PET-MAD-S 1.6 (machine-learned potential) run on SnSi3GeC3 (Cm, no. 8) (remark: doubtful: the cell and its end members may not have kept one structure) finished: formation energy referenced to the Cm phases of SnSi3Ge4 and SnSi3C4 = -234.7 meV atom⁻¹